First-principles data

- TiMo3C2N2 [P3m1]: PBEsol V/N 10.0 Å³ per atom